## gas-phase AlH(CH3)2 + CH3C(O)OH ⟶ AlH(CH3C(O)O)(CH3) + CH4
ωB97X-D3(BJ) results
R_Al–C (reacting bond in reactant 1): 1.95 Å
Al–C Mayer bond order in the first reactant (reacting bond): 1.06
Al Hirshfeld charge (first reactant): 0.55 e
H–O bond length (reacting bond, second reactant): 0.97 Å
Mayer bond order of the second reactant's reacting hydrogen–oxygen bond: 0.95

## transition state of the gas-phase ligand exchange Hf(N(CH3)2)3Cp + AlCl3 → Hf(N(CH3)2)3Cl + AlCpCl2, singlet path
ωB97X-D3(BJ) results
length of the developing aluminum–carbon bond: 2.33 Å
Mayer bond index for the forming Al-C bond: 0.44

## gaseous AlMe2(iPr-amd)⁻, doublet, anion of: (N,N'-diisopropylacetamidinato)dimethylaluminium
ωB97X-D3(BJ) results
remark: the ion is at best metastable
distance from the aluminum centre to a ligand carbon atom: 2.006 Å
distance from the aluminum centre to a ligand nitrogen atom: 1.885 Å
angle C-Al-C: 110 °
θ_min(C–Al–N): 116 °
largest carbon–aluminum–nitrogen bond angle: 119 °
angle N-Al-N: 73 °

## gas-phase proton-transfer reaction Al(CH3)3 + PH3 → Al(CH3)2(PH2) + CH4
ωB97X-D3(BJ) results
R_Al–C (reacting bond in reactant 1): 1.96 Å
Al–C Mayer bond order in the first reactant (reacting bond): 1.05
Al Hirshfeld charge (first reactant): 0.59 e
H–P bond length (reacting bond, second reactant): 1.42 Å
Mayer bond order of the second reactant's reacting hydrogen–phosphorus bond: 0.98